Computed values

| Formula | System | Theory | Remark | Result |
|---|---|---|---|---|
| the reaction H2O* → OH* + H* on Ru(10-15) precovered with 1.8 (Cp) per nm² | 1.69 nm² cell | RPBE//rev-vdW-DF2 | any barrier to entering the layer is left out | transition-state energy referenced to the vapour-phase reactant 0.53 eV |
| surface reaction SiHCl₃* → SiCl₃* + H* over IrSi(011), Si-terminated, axes b < a < c, with a preadsorbed Ir density of 19.1 per nm² | 1.57 nm² surface supercell | r2SCAN+rVV10//rev-vdW-DF2 | the same calculation in rev-vdW-DF2 missed its lab check on clean surfaces' barriers; the surface itself rearranges; it may split as it lands; further bonds break past the saddle | energy barrier for the surface reaction from the adsorbed initial state 0.29 eV |
| TaSi₂(101̄2) surface reaction N(CH₃)₂* → CH₃NCH₂* + H* (Si-terminated slab, 11.8 at./nm² of preadsorbed Si) | 1.53 nm² surface supercell | rev-vdW-DF2 | - | transition-state C–H bond length for the bond being broken 1.88 Å; ν_imag of the transition state (magnitude, slab frozen) 366 cm^-1; Bader charge on the adsorbate in the transition state (net) -0.84 e; change in forward activation energy on including zero-point energy -0.16 eV |
| homogeneous gas-phase protolytic reaction between RhCl₃ and CH₃SH producing Rh(CH₃S)Cl₂ and HCl | - | CCSD(T)//ωB97X-D3(BJ) | the same calculation in ωB97M-V missed its lab check on activation energies; a ground state's spin is unsure; its basis overbinds saddles with such heavy atoms, so the barrier is probably too low | enthalpy of activation at 298 K (triplet pathway, from separated reactants) -62.5 kJ/mol |
| reaction H2O* + O* → 2 OH* on Ru/Si-terminated CsCl-type RuSi(110) precovered with 14.4 Si per nm² | 0.97 nm² surface supercell | rev-vdW-DF2 | the surface itself rearranges | transition-state O–H bond length for the bond being broken 1.24 Å; hydrogen-oxygen distance in the activated complex (bond being formed) 1.18 Å; ν_imag of the transition state (magnitude, slab frozen) 377 cm^-1; Bader charge on the adsorbate in the transition state (net) -1.68 e; change in forward activation energy on including zero-point energy -0.04 eV |
| gaseous TeO3 | name: tellurium trioxide | binary-encounter-Bethe (BEB) theory on G0W0 levels//ωB97X-D3(BJ) | this method missed its lab check | peak total electron-impact ionisation cross-section 8.40 Å² |
| amorphous Ga-Zn oxide (Ga:Zn = 5:1) | Ga atom (bonded to 4 O at 1.82 to 1.85 Å), defect-free, quenched sample 4 | HSE06 on r2SCAN geometries | such values missed their lab check; a learned potential made the glass; the sign means little, as η is near 1 | quadrupole interaction constant C_Q of the ⁷¹Ga nucleus 7.3 MHz |
| the reaction MoOCl3* → MoOCl2* + Cl* on Si-terminated Mo3Si(110) precovered with 17.7 Si per nm² | 1.35 nm² cell | optB88-vdW//rev-vdW-DF2 | this method puts whole depositions too far uphill; the surface itself rearranges; an adsorbed state may be short-lived; the search may have missed a lower arrangement of the layer | energy of reaction with all species adsorbed separately -0.36 eV |
| InN (space group P6_3mc) doped with 4.5×10²⁰ cm⁻³ of O replacing 1.39% of the N atoms | non-SOC calculation, ordered array of neutral impurities, host at its undoped r2SCAN lattice constants | DFT-r2SCAN | not checked against measurements | carrier group velocity at the Fermi surface divided by that of the pristine host band, corrected for the array's zone folding 0.99; band-unfolding weight on the Fermi surface 98 %; O-derived fraction of the band at the Fermi level EF 0.7 %; wavefunction weight of the undoped band on the replaced atom at kF 0.8 % |
| solid Mg2(C9H20NSi)4 (C9H20NSi has SMILES C[Si](C)(C)[N-]C1CCCCC1) | molecular crystal, space group P-1, 1 formula unit per primitive cell | r2SCAN-D4//rev-vdW-DF2 | the same calculation in rev-vdW-DF2 missed its lab check on differences between like compounds; melting and decomposition are ignored; this method overstates metal-organics' vapor pressures, on average over tenfold; a very soft mode may overstate the entropy and pressure | log10 vapour pressure (Pa) at 25 °C -10.8; log10 vapour pressure (Pa) at 225 °C 2.0; log10 vapour pressure (Pa) at 275 °C 3.7; log10 vapour pressure (Pa) at 325 °C 5.2; sublimation point at 1 Torr 502 K |
| single Sn adatom at a type-A step edge (square microfacet) of Zn(0001) | - | transition-state theory on RPBE with r2SCAN+rVV10's prefactor | the same calculation in r2SCAN+rVV10 missed its lab check on barriers; only a scale, as the barrier is under 3 kT | jump rate per path over the step edge to the lower terrace at 100 °C 1.4e+11 s⁻¹; jump rate per path over the step edge to the lower terrace at 250 °C 3e+11 s⁻¹; jump rate per path over the step edge to the lower terrace at 400 °C 4.6e+11 s⁻¹ |
| single W adatom on Al(111) with 0.25 ML Pt substituted into the top layer | - | r2SCAN+rVV10 | the adatom is metastable, as it's lower once it enters or rearranges the surface; the added element's arrangement is assumed | ΔE for adatom–surface atom exchange -2.893 eV |
| reaction Mo(CH2CHCH2)Cp(CO)2* → MoCp(CO)2* + CH2CHCH2* on Mo(110) precovered with 4.6 O per nm² | 1.75 nm² surface supercell | rev-vdW-DF2 | this method missed its lab check on clean surfaces' barriers; any barrier to entering the layer is left out | transition-state energy referenced to the vapour-phase reactant -4.32 eV |
| first transition state in the aqueous cleavage of the Ge-O bond of Ge(OH)3-OSiH3 (a cluster model of SiGe's oxide) by OH⁻ | 4 further explicit waters, etchant at 1 mol/L, associative path; at this point: Ge-O forms | ωB97M-V/SMD//B3LYP-D4 | - | Ge-O WBO (bond to leaving group) 0.65; partial charge on the central Ge from IAO population analysis 1.72 e; charge of the departing O atom in the intrinsic atomic orbital basis -1.01 e; Wiberg bond order of the Ge–O bond being formed 0.22 |
| bilayer of SnSSe (S-Sn-Se from the bottom) on SnSSe (Se-Sn-S from the bottom) sliding from AcB CbA to AcB AcB stacking | atomic planes listed from the bottom, A/B/C for anions and a/b/c for cations | rev-vdW-DF2 | not checked against measurements | a (constrained to the monolayer lattice constant aML) 3.758 Å |
| α-cristobalite SiO2(101) with 4.9 single silanols per nm² | band of the O-H stretch of weakly hydrogen-bonded OH bonded to Si (the higher in wavenumber of 2 such; 2 modes per cell) at the reacting site before the step O-H* + SiH3(NiPr2) → O-SiH3* + HNiPr2, 1.6 nm² cell | DFT-PBEsol | not checked against measurements; rough, from few k-points | infrared band strength per cell, summed over the two in-plane axes 790 km/mol |